When MgCd2Sn3O6 (space group P4mm) is calculated with rev-vdW-DF2 (remark: doubtful: the gap is so narrow that the bands may be inverted), the hole effective mass (harmonic mean over directions) is 1.202 m_0. We ran rMS-RPBEl on ScSb3S3Te3 (space group Pm) and found that its hole effective mass (harmonic mean over directions) is 0.177 m_0. When SnZn4S3Se2 (space group Imm2) is calculated with vdW-DF2, the hole effective mass (harmonic mean over directions) is 1.114 m_0. We ran HSE06 hybrid DFT on Sr2AlNbO6 (space group Fm-3m) (ε_[111] = +3.6%, uniaxial) (remark: doubtful: the result may have an error that comes from the set-up or the analysis) and found that its hole effective mass (harmonic mean over directions) is 1.154 m_0.